DFT results

wurtzite SiGe (P63mc) by HSEsol => theoretical bandgap energy 0.9 eV; vs experiment: Si0.5Ge0.5 (alloy, amorphous): optical gap = 1.43 eV (film, hydrogenated a-Si,Ge:H, about 50 at.% Ge, magnetron sputtered, Tauc plot)
Cs2Cd2Cl3Br3 (P-6m2, #187), under biaxial strain of +2% in the (10-10) plane by PET-OMAD-S (machine-learned potential) => mean atomic volume 33 Å3/atom
NaLiFe2P2 (P4mm, #99), under biaxial strain of +0.5% in the (001) plane by PBEsol => lattice parameter a 3.720 Å, cell parameter along the c axis 6.413 Å, ρ_calc 3.808 g cm⁻³, mean nearest-neighbour (NN) spacing 2.389 Å, minimum first-shell coordination distance d_min of Na 2.869 Å, longest Na–neighbour distance in the first coordination sphere 3.720 Å
SnO2 (P3221, #154) by HSE06 => theoretical bandgap energy 3.3 eV; vs experiment: SnO2 (phase not stated): band gap = 3.6 eV (bulk, approximate)
Ta3W2Cr3N4 (P4mm), +2.4% biaxial strain in the (001) plane by PET-OMAD-S (machine-learned potential) => mean atomic volume 11 Å3/atom
ordered Cd0.5Hg0.5Te (P3m1, #156) by PBEsol => ρ_calc 6.846 g cm⁻³, mean nearest-neighbour (NN) spacing 2.816 Å, lattice parameter a 4.596 Å, cell parameter along the c axis 7.533 Å, Te-site bond length averaged over the 4 nearest neighbours 2.818 Å
Li2HfMoO6 (R3, #146), under biaxial strain of +1.6% in the (0001) plane by AM05 => theoretical bandgap energy 3.2 eV
GaTaAs2Br2 (Pm), at 1 GPa by PET-MAD-S 1.6+D3(BJ) (machine-learned potential) => mean atomic volume 23 Å3/atom
Ag4FeF7 (F-43m, #216) by PBE+U => theoretical gap between occupied and unoccupied bands at the sampled k-points (may overestimate the band gap, reported as 0 below 0.1 eV) 1.02 eV
zincite (ZnO), under biaxial strain of -1.6% in the (0001) plane by SevenNet-l3i5+D3(BJ) (machine-learned potential) => E_strain 4.028 meV/atom, average of the two in-plane principal stresses (tension taken as positive) -3.354 GPa
Al3PAs2 (Imm2, #44) by GFN1-xTB (tight binding) (remark: without LO-TO splitting) => highest-frequency Γ mode without LO–TO splitting 404 1/cm
Fe3CoNi8 (P2/m), +3% biaxial strain in the (010) plane by LDA => longest Ni–neighbour distance in the first coordination sphere 2.528 Å, strain along the (010) plane normal -3.573 %
cubic Mn3O4 by PBEsol => ρ_calc 5.180 g cm⁻³, mean nearest-neighbour (NN) spacing 1.987 Å, lattice parameter a 8.372 Å, mean first-shell distance at the Mn site 1.995 Å; vs experiment: a = 8.7 Å (γ, cubic); Mn3O4 (hausmannite, I41/amd): density = 4.7 g/cm³
AlBN2 (P3m1, #156), uniaxially strained by -3% along [11-20] by PET-MAD-S 1.6 (machine-learned potential) => E_strain 8.475 meV/atom, applied uniaxial stress (σ > 0 for tension) -10.52 GPa
SnGeSi2O8 (P3, #143), at a pressure of 8 GPa by r²SCAN => m_e* 0.54 mₑ
LaYGeI2, sheet, both in-plane lattice constants changed by +1.5% by MACE-MPA-0 (machine-learned potential) => E_strain 3.377 meV/atom, average in-plane stress (tensile positive) 1.047 N/m